DFT results

## indium(III) arsenide (InAs), rhodium replacing indium (Rh_In)
r2SCAN+rVV10 results
minimum Rh–As interatomic distance in charge state +1: 2.39 Å
magnitude of the Rh displacement from its lattice site for defect charge +1: 0.01 Å